ωB97M-V/SMD//B3LYP-D4 gives the aqueous cleavage of the Si-Si bond of SiF3-SiH2PH2 (a cluster model of phosphorus-doped silicon) by F⁻ (3 added explicit waters, c(etchant) = 1 mol/L, along the associative path) (remark: this method missed its lab check) a Gibbs energy of the first intermediate relative to the separated reactants (adduct, 25 °C) of -23.6 kJ/mol, a Gibbs energy of the second transition state relative to the separated reactants (Si-O forms, 25 °C) of -7.4 kJ/mol, a Gibbs energy of the second intermediate relative to the separated reactants (adduct, 25 °C) of -8.7 kJ/mol, a Gibbs energy of the third transition state relative to the separated reactants (Si-Si breaks and 2 H transfers, 25 °C) of 44.0 kJ/mol and a Gibbs energy of the product complex relative to the separated reactants (25 °C) of -136.9 kJ/mol.
PBE0-D3(BJ)/SMD//B3LYP-D4 predicts that Ga–As bond oxidation in Ga(OH)₂(H₂O)-AsH₂ (GaAs cluster model) by aqueous Br₂ (3 more waters included explicitly, 1 mol dm⁻³ etchant, oxidation proceeds stepwise) (remark: this method missed its lab check; includes the metal's uptake of water; the metal may hold too few waters) has a Gibbs energy of the first intermediate relative to the separated reactants (with the bond whole and no new group other than water on the metal after the oxidant has split, 25 °C) of -154.5 kJ/mol.
ωB97M-V/C-PCM//B3LYP-D4 predicts that Si–N bond cleavage in Si(NH₂)₃-N(CH₃)SiH₃ (a cluster model of SiCN) by HF together with H₃O⁺ in aqueous solution (3 extra explicit H2O, [preassociated etchant] = 1 M, associative mechanism) (remark: this method missed its lab check) has a Gibbs energy of the first intermediate relative to the separated reactants (adduct, 25 °C) of -51.8 kJ/mol, a Gibbs energy of the second transition state relative to the separated reactants (2 H transfers, 25 °C) of -50.3 kJ/mol and a Gibbs energy of the third intermediate relative to the separated reactants (adduct, 25 °C) of -95.7 kJ/mol.
r²SCAN-D4/SMD//B3LYP-D4 predicts that P–O bond cleavage in PO(OH)₂-OPO(OH)₂ (a cluster model of phosphosilicate glass) by HF₂⁻ in aqueous solution (3 added explicit waters, c(etchant) = 1 mol/L, along the associative path) (remark: this method missed its lab check) has a Gibbs energy of the first intermediate relative to the separated reactants (adduct, 25 °C) of -1.6 kJ/mol.
LC-ωPBE-D3(BJ)/SMD//B3LYP-D4 predicts that the aqueous cleavage of the Si-Si bond of SiF3-SiH2SiH3 (a cluster model of silicon) by F⁻ (3 further explicit waters, etchant at 1 mol/L, associative path) (remark: this method missed its lab check) has a Gibbs energy of the first intermediate relative to the separated reactants (adduct, 25 °C) of -21.6 kJ/mol, a Gibbs energy of the second transition state relative to the separated reactants (Si-O forms, 25 °C) of 4.8 kJ/mol, a Gibbs energy of the second intermediate relative to the separated reactants (adduct, 25 °C) of -4.5 kJ/mol, a Gibbs energy of the third transition state relative to the separated reactants (Si-Si breaks, 25 °C) of 66.5 kJ/mol, a Gibbs energy of the third intermediate relative to the separated reactants (with the bond broken and a new group on the center, 25 °C) of 41.9 kJ/mol and a Gibbs energy of the fourth transition state relative to the separated reactants (2 H transfers, 25 °C) of 40.4 kJ/mol.
ωB97M-V/C-PCM//B3LYP-D4 gives the cleavage of the Mo–O bond by aqueous H₂PO₄⁻ in the MoO₂(OH)-OMoO₂OH cluster model of MoO₃ (1 M etchant, 3 more waters treated explicitly, bond from the metal to the incoming group forms first) (remark: this method missed its lab check; includes the metal's uptake of water; the metal may hold too few waters; forms with a further bridge, which can be much lower, were left out) a Gibbs energy of the first intermediate relative to the separated reactants (with the bond whole and a new group other than water on the metal, 25 °C) of -68.2 kJ/mol, a Gibbs energy of the second transition state relative to the separated reactants (H transfer, 25 °C) of -38.5 kJ/mol, a Gibbs energy of the second intermediate relative to the separated reactants (with the bond whole and a new group other than water on the metal, 25 °C) of -71.5 kJ/mol and a Gibbs energy of the third transition state relative to the separated reactants (Mo-O breaks, 25 °C) of -36.9 kJ/mol.
r²SCAN-D4/SMD//B3LYP-D4 predicts that the cleavage of the Si–O bond by H₃PO₄ in water for the Si(OSiH₃)F₂-OSiH₃ cluster model of SiO₂ (3 added explicit waters, c(etchant) = 1 mol/L, along the associative path) (remark: this method missed its lab check) has a Gibbs energy of the first intermediate relative to the separated reactants (adduct, 25 °C) of 20.8 kJ/mol, a Gibbs energy of the second transition state relative to the separated reactants (H transfer, 25 °C) of 41.0 kJ/mol and a Gibbs energy of the third intermediate relative to the separated reactants (adduct, 25 °C) of 49.6 kJ/mol.
ωB97M-V/C-PCM//B3LYP-D4 gives the cleavage of the B–O bond by H₃PO₄ in water for the B(OH)₂-OB(OH)₂ cluster model of B₂O₃ (3 added explicit waters, c(etchant) = 1 mol/L, along the associative path) (remark: this method missed its lab check) a Gibbs energy of the first intermediate relative to the separated reactants (adduct, 25 °C) of 29.3 kJ/mol.